First-principles data

Calculations on Rb₄TiSe₄ in P4̄3m with PBEsol yield a lattice parameter along the a axis of 6.827 Å, a ρ_calc of 3.683 g/cm3 and a mean nearest-neighbour (NN) spacing of 2.846 Å. Calculations on HgGeSe₂ in Pmn2₁ ((001)-plane biaxial strain: -1.2%) with SCAN (remark: doubtful: it relaxed to a cell whose proportions differ from the given one's by over 8%) yield a strain energy of 1.842 meV/atom and a mean in-plane stress (negative in compression) of -0.922 GPa. With r²SCAN, we obtain for TlO₄F in F4̄3m an electronic DOS in a window of about ±0.2 eV centered on the Fermi energy of 2.205 states/eV per atom. With PBE+U, we obtain for SrErFe4O7 in C2 an atomic volume of 14 A^3/atom.